Simulation summary

Calculations on CdAlSbSe (R3m) with r²SCANh yield a net magnetization of 0.00 μB per atom.

Calculations on KCu2NbSe4 (Ama2) with r²SCAN+rVV10 yield a net magnetization of 0.00 μB per atom.

Calculations on Cs3Mo2Br9 (P6_3/mmc) with r²SCAN+U+rVV10 yield a net magnetization of 0.00 μB per atom.

With r²SCAN+U, we obtain for BaMnP2O7 (P2_1/c) a net magnetization of 0.00 μB per atom.